Computed values

(001) slab in vacuum with 6 cation layers cleaved from bulk α-PbO2-type GeO2 (space group Pbcn), indexed on a 4.3 × 5.3 × 4.8 Å cell, 2×1 cell, with 5 H2O taken up on each face per 46 Å² cell | r2SCAN on r2SCAN+rVV10 geometries (remark: not checked against measurements) | energy relative to the bulk rutile (P42/mnm) phase and free H2O at 0 K: -56.9 meV per cation | energy of the crystal that it was cut from relative to the bulk rutile (P42/mnm) phase: 108.8 meV per cation
the gas-phase reaction Mo(MeCp)(CO)(NO) + SiF(OH)(OSiH3)2 → MoH(OSiF(OSiH3)2)(MeCp)(CO)(NO), second reactant: a molecular model of a silanol beside a fluoride; surface modeled: silica | PBE0-D3(BJ)//ωB97X-D3(BJ) (remark: not checked against measurements) | activation enthalpy at 298 K (from separated reactants, singlet path): -42.3 kJ/mol
P migration along the Ti-terminated Rh(111)/TiN(111) coincidence interface, matched at 16:13 surface cells, rotated by 13.9°, TiN strained by -0.4% and -0.4% | GGA-PBEsol (remark: the same calculation in r2SCAN missed its lab check; an idealized interface; may depend on the cell's width) | segregation energy from its most stable site in bulk Rh (negative if bound): -0.64 eV
AlInP2 (P-4m2), Mo interstitial defect (Mo_{i}), in the growth that favours it most, with chemical potentials relative to the elements of -0.66 eV for Mo | r2SCAN with HSE06 band edges (remark: a lower state may be missing; the defect may not keep this charge in a larger cell; not checked against measurements) | formation energy with Fermi level at valence band top (charge -1): 6.79 eV
wurtzite GaN (P63mc), Al on Ga's site next to a vacancy of Ga, charge -3, C1 symmetry | HSE06 at r2SCAN's lattice | bond length Al-N (the shortest at the defect): 1.795 Å
AlRu (Pm-3m), randomly distributed Zn_Ru substitutional defects, 6.1 per 100 lattice sites, or 12% of the Ru sites, atoms at rest, averaged over directions | PBEsol + Kubo-Greenwood | residual resistivity: 41.0 μΩ cm | residual resistivity per defect concentration: 6.7 μΩ cm per % of sites
chlorinated monoclinic HfO2(-111), with 9.2 Cl per nm², ligand transfer Cl* + Htfac → tfac* + HCl (tfac = trifluoroacetylacetonate), which hands tfac to a top Hf atom (originally bonded to 4 O and 3 Cl), 1.31 nm² cell | r2SCAN+rVV10 (remark: this method missed its lab check on barriers; a far lower form of the product probably exists; a higher saddle may lie on the way; a lower path may exist; includes the strain of a crowded layer) | reverse barrier (from the adsorbed products): 0.71 eV
amorphous InGaZnO4 of low density (5.24 g/cm³), O atom (bonded to 1 In and 2 Ga; 2.88 Å from the defect) at an O vacancy with one H 2.3 Å away (charge +1; as H on metal; the missing O was bonded to 1 In, 1 Ga and 1 Zn; the metals nearest to the vacant site are In at 2.1 Å, Zn at 2.4 Å, Ga at 3.3 Å, In at 3.5 Å and Zn at 3.7 Å) | r²SCAN (remark: such values missed their lab check; a learned potential made the glass; includes a lasting rearrangement of the glass) | quadrupole coupling C_Q of ¹⁷O: 5.14 MHz | field-gradient asymmetry η: 0.35
zinc-blende GeSi, substitutional Au on the Si site (Au_{Si}), an ordered alloy, net spin 1 μB at charge 0 and 0 μB at charge -1 | HSE (remark: the spin is unsure; such values missed their lab check) | emission width at 0 K (electron capture at charge 0): 0.10 eV | emission width at 0 K (hole capture at charge -1): 0.08 eV
wurtzite AlN (P6_3mc), Mg-H pair (Mg_{Al}–H_{i}), charge +1, spin 1/2, about Cs symmetry, nucleus: N with 4 Al at 1.88 to 1.90 Å, 2.93 Å from the atom with the most spin | HSE | principal ¹⁴N hyperfine value (smallest in size): -1.06 MHz | principal ¹⁴N hyperfine value (middle in size): -1.09 MHz | principal ¹⁴N hyperfine value (largest in size): 9.59 MHz | core-polarization part of the isotropic ¹⁴N hyperfine coupling: -3.45 MHz
amorphous indium gallium oxide with an atomic In:Ga ratio of 3:1, In atom (bonded to 6 O; 3.48 Å from the defect) at an O vacancy holding one H (charge -1; as H on metal; the missing O was bonded to 2 In and 2 Ga; nearest metals Ga at 1.8 Å, In at 2.3 Å, In at 2.6 Å, Ga at 3.4 Å and Ga at 3.5 Å) | HSE06 on r2SCAN geometries (remark: such values missed their lab check, which had only other elements; a learned potential made the glass; the structure isn't a minimum in HSE06; it may ionize in a larger cell; metals trap two of the electrons, and in HSE06 such forms are almost never as stable as charge +1; includes a lasting rearrangement of the glass) | quadrupole coupling C_Q of ¹¹⁵In: 72 MHz
substitutional Hf on the Si site near the Si(001) surface covered with HfO2, 2.7 Å into the Si from interface 2, the lower (001) face of Si against HfO2, at a site bonded to 4 Si | HSE (remark: one site in one model) | net spin moment (charge state -1): 1 μB | length of the Hf atom's shortest bond, to O (charge state -1): 2.331 Å | intrinsic atomic orbital (IAO) charge of the Hf atom (charge state -1): 0.72 e | largest Hirshfeld spin of one atom, on Hf (charge state -1): 0.48 μB
Nb (Im-3m), Co on Nb's site at the 1/2⟨111⟩ screw dislocation, Burgers vector 1/2⟨111⟩, line along ⟨111⟩, one defect per 8.5 Å of line | r2SCAN on PBEsol geometries (remark: this method missed its lab check in other metals; only the best place tried, as it's hardly bound or is repelled) | binding energy to the dislocation (positive if they attract): 0.00 eV
Re (P6_3/mmc), W substituting for Re at the I2 intrinsic stacking fault on (0001) | PBEsol on r2SCAN geometries (remark: not checked against measurements) | segregation energy (on the site nearest the fault plane, negative if bound): -0.218 eV
pristine Ni(111), ordered monolayer of the alkyne C8H6 (R-C≡CH → RCC* + ½ H2, R = phenyl), 3.21 molecules per nm², 1 per cell | optB88-vdW on rev-vdW-DF2 geometries (remark: not checked against measurements; noisy by about 0.05 eV) | work function of the uncoated surface: 5.38 eV
tetragonal (P42/nmc) phase of Hf0.5Zr0.5O2 doped with Tm on 6.25% of cation sites, with 1.56% of the O sites vacant for charge compensation, stress-free, one quasi-random Hf15Zr15Tm2O63 cell | r2SCAN+rVV10 | density: 8.394 g/cm³ | effective polar phonon frequency: 202 cm-1
NbSi2 (P6222), dissolved Co, rich limits set by the pure elements or spontaneous vacancies, ignoring other compounds | r²SCAN (remark: not checked against measurements) | equilibrium activation energy of diffusion as an interstitial, from its most stable site (Nb-rich): 2.97 eV | equilibrium activation energy of diffusion as an interstitial, from its most stable site (Si-rich): 2.69 eV
the reaction Ir(cyclo[C(CHCH3)CHCHCHCH])* → Ir* + cyclo[C(CHCH3)CHCHCHCH]* on Ir(111) precovered with 3.9 N per nm², 1.03 nm² cell | RPBE//rev-vdW-DF2 (remark: DFT didn't follow the whole path) | activation barrier from the adsorbed reactant: 2.83 eV | reverse activation barrier from the separately adsorbed products: 2.04 eV | energy of the transition state less that on the clean surface, both relative to the gas: 1.70 eV
initially bare Cu(110), then modified (added S: 16.7 per nm²), recoil ejection of S from the surface, kick along the outward normal to the S atom, which has 4 S-Cu bonds to the surface and is outermost, 0.72 nm² cell at 0 K | r2SCAN+rVV10 on r2SCAN geometries (remark: the same calculation in r2SCAN missed its lab check on differences between elements' cohesive energies) | frozen-atom removal energy (to take neutral S far away with every atom frozen): 5.31 eV
ScF3(100) (6-fold coordinated site), reaction Sc(CO)* + CO(g) → Sc(CO)2* at a top Sc atom (originally bonded to 6 F), 1.62 nm² cell | HSE06-D3(BJ)//r2SCAN+rVV10 (remark: not checked against measurements; a state may be metastable) | reaction energy of the ligand's uptake: 0.69 eV
cubic O3Sc2, interstitial Ti (Ti_{i}) diffusion, path: the lowest for long-range travel, charge +2 | GGA-PBEsol (remark: the supercell may bias an open shell's anisotropy; not checked against measurements) | lowest principal value of the saddle's elastic dipole less the ground state's orientation average (positive if it expands the crystal): -10.5 eV | middle principal value of the saddle's elastic dipole less the ground state's orientation average (positive if it expands the crystal): 2.0 eV | highest principal value of the saddle's elastic dipole less the ground state's orientation average (positive if it expands the crystal): 16.1 eV
amorphous indium gallium zinc oxide with an atomic ratio of In:Ga:Zn = 10:1:1, In atom (neighbours O at 1.99, 2.05, 2.06 and 2.07 Å; nearest metal Zn at 3.15 Å; 2.17 Å from the defect) at an O vacancy (charge +2; the missing O was bonded to 4 In; nearest metals In at 2.0 Å, In at 2.2 Å, In at 2.3 Å, In at 2.3 Å and Ga at 3.4 Å) | r²SCAN (remark: such values missed their lab check, which had only other elements; a learned potential made the glass) | quadrupole coupling C_Q of ¹¹⁵In: -284 MHz | field-gradient asymmetry η: 0.65
MoSi2 (I4/mmm), Co diffusing by the vacancy mechanism, on Si's site, paired with a vacancy of Si | r²SCAN | Bader charge of Co (at the transition state): -0.04 e | magnetic moment of Co (at the transition state): 1.88 μB | relaxation volume (at the transition state): 0.8 Å³ | shortest Co-Si distance (at the transition state): 2.31 Å | shortest Co-Mo distance (at the transition state): 2.57 Å
intermediate of the gas-phase addition Nb((CH3)3CN)(N(CH3)2)3 + BH3 → NbH(BH2NC(CH3)3)(N(CH3)2)3, singlet, with both the old and the new bonds | ωB97M-V//ωB97X-D3(BJ) (remark: not checked against measurements) | enthalpy at 298 K relative to the separated reactants: -159.9 kJ/mol